DFT results

The (110) surface of TiGeSi (F222) (8.4 Å film) was studied in PBEsol, where its N(E) within ~0.2 eV of EF equals 0.568 states/eV per atom. Within PBE, the (100) surface of MoNi3 (Pmmn) (4.2 Å film) is found to have a N(E) within ~0.2 eV of EF of 0.893 states/eV per atom.